When an O atom (bonded to 2 Ga and 1 Zn; 2.28 Å from the defect) at an O vacancy holding one H (charge -1; as H on metal; the missing O was bonded to 2 Ga and 1 Zn; nearest metals Zn at 1.4 Å, Ga at 1.4 Å, Ga at 2.0 Å, Zn at 3.4 Å and Zn at 3.7 Å) in amorphous InGaZnO4 (cooled at 3 K/ps) is calculated with r²SCAN (remark: not checked against measurements; a learned potential made the glass; it may ionize in a larger cell; metals trap two of the electrons, and in HSE06 such forms are almost never as stable as charge +1; without the cell's charged background, about 0.2 eV higher per unit of positive charge; with the core hole its sign may differ), the initial-state oxygen 1s core-electron binding energy minus its mean value in the film without defects is -0.10 eV and the initial-state oxygen 1s core-electron binding energy minus that of the same atom without the defect is 0.48 eV.